Simulation summary

| Compound | Symmetry | System | Functional | Remark | Result |
|---|---|---|---|---|---|
| ThCr2Si2-type Rh₂SrAs₂ | - | under uniaxial strain of +1.2% in the [001] direction | HSE06 | without LO-TO splitting | highest phonon wavenumber at q = 0 (without LO–TO splitting) 258 cm-1 |
| VRu2Si | Fm-3m | at 7.5 GPa | LDA | not the ground state | average volume per atom 12.1 Å3/atom |